First-principles data

[r2SCAN meta-GGA] interstitial O at the asymmetric 35.4° grain boundary (1 -4 1)/(-11 -4 5) (Σ27) in fcc Ir, site ranked 40 of 123 from the most stable by a learned potential, 1.06 solute atoms per nm² (remark: the solute changed the boundary's structure): min. O-Ir interatomic distance, d_min = 2.02 Å, q_Bader(O solute) = -0.91 e, volume of the Voronoi polyhedron around the O solute = 13.0 Å³